We ran r2SCAN on rhombohedral strontium tantalum nitride SrTaN$_{2}$ in No. 166 (remark: the crystal is unstable) and found that its −ΔE for reaction with Mg(s) is 3.34 eV per Mg atom.
We ran r2SCAN on LiC9 in P6/mmm and found that its −ΔE for reaction with Mg(s) is 0.00 eV per Mg atom and its relative mass increase Δm/m$_{0}$ for the first Mg uptake step is 0.0 %.
When LuB3 in Pbam is calculated with r2SCAN (remark: the crystal is unstable), the −ΔE for reaction with Mg(s) is 0.42 eV per Mg atom.
We ran r2SCAN on rubidium-intercalated graphite (RbC$_{8}$) and found that its −ΔE for reaction with Mg(s) is 0.00 eV per Mg atom and its relative mass increase Δm/m$_{0}$ for the first Mg uptake step is 0.0 %.